Calculations on the etch step (*O)3SiF + HF(g) + H2O(g) → (*O)2SiF2 + *OH + H2O(g) (HF breaking the Si-O back bond, with H2O as the proton's relay) on amorphous SiO2 with an OH coverage of 4.1 nm⁻² (site with one Si atom initially bonded to one F (1.58 Å) and three O (1.60, 1.61, 1.63 Å), 1.45 nm² surface cell) with ωB97M-V//r²SCAN+rVV10 (remark: not checked against measurements; one patch of a glass that a learned potential made; one site of one small amorphous model; the reference surface relaxed to a lower form; the surface is metastable, as it has a lower form) yield a combined adsorption energy of the two reactant molecules before reaction (negative = exothermic) of -1.19 eV, a reaction energy ΔE = E(separated products) − E(separated reactants) of -1.32 eV, a ΔE from separated reactants to adsorbed products, prior to desorption of -1.98 eV and an E_des(product) of 0.66 eV.

Calculations on the etch step *Zr + *OH + HF(g) + H2O(g) → *Zr-F + H2O(g) + H2O(g) (HF turning OH into H2O, with H2O as the proton's relay) on hydroxylated monoclinic ZrO2(-111), with 4.5 bridging OH per nm² (1.33 nm² cell) with ωB97M-V//r²SCAN+rVV10 (remark: not checked against measurements) yield a combined adsorption energy of the two reactant molecules before reaction (negative = exothermic) of -2.07 eV, a reaction energy ΔE = E(separated products) − E(separated reactants) of -0.47 eV, a ΔE from separated reactants to adsorbed products, prior to desorption of -2.28 eV and a ΔE_des for both gaseous products of 1.81 eV.